## LiYSe (R-3m)
r2SCAN results
minimum ħω_p over polarizations: 0.83 eV
solar-weighted absorptance of a planar surface: 70 %
daylight transmittance at a film thickness of 200 nm: 0.0 %

## ScHfN<sub>2</sub> (P4/mmm)
r2SCAN results
minimum ħω_p over polarizations: 6.71 eV
solar-weighted absorptance of a planar surface: 24 %
negative of the ratio of the real to the imaginary part of the permittivity at 633 nm: 6.35
R at 633 nm: 90 %
daylight transmittance at a film thickness of 10 nm: 89 %
absolute reflectance anisotropy between polarizations at 633 nm: 6 points

## Ca<sub>2</sub>OsSiI (R3m), wavelength: 633, thickness: 10
r2SCAN results
minimum ħω_p over polarizations: 0.51 eV
width of the transparency window above the lowest plasmon: 0.10 eV
R at 633 nm: 44 %
negative of the ratio of the real to the imaginary part of the permittivity at 633 nm: 0.00
lightness L*: 67
CIELAB a*: 5

## Sr<sub>3</sub>Pd<sub>3</sub>GeP<sub>2</sub> (P-62m), wavelength: 633, thickness: 10
r2SCAN results
minimum ħω_p over polarizations: 2.65 eV
width of the transparency window above the lowest plasmon: 0.00 eV
R at 633 nm: 52 %
negative of the ratio of the real to the imaginary part of the permittivity at 633 nm: 0.57
lightness L*: 75
CIELAB a*: 3